formula & theory & formation energy from the elements [eV atom⁻¹] \\
\hline
L11 NiCu & DFT (PBEsol) & 0.01 \\